Computed values

1. Ti3Al (trititanium aluminide) in Pm-3n: PBEsol+DMFT maximum dynamically screened moment of a d shell in the paramagnetic state 0.279 μ_B, maximum equal-time d-shell moment 1.678 μ_B, effective mass enhancement 1.295